(001)-oriented rock-salt indium nitride surface, thickness t = 14.0 Å by r2SCAN+D4 => calculated band gap 0.00 eV; vs lab value: bulk InN (P63mc): band gap = 0.69 eV